Computed values

Formula & Space group & System & Theory & Atomic volume [Å³/atom] \\
\hline
ZnSnO$_2$ & Imma, No. 74 & under 4 GPa & SevenNet-l3i5 (machine-learned potential) & 16.0 \\
CaGa$_2$P$_2$ & R$\bar{3}$m, No. 166 & - & PET-MAD-S 1.6 (machine-learned potential) & 21.0 \\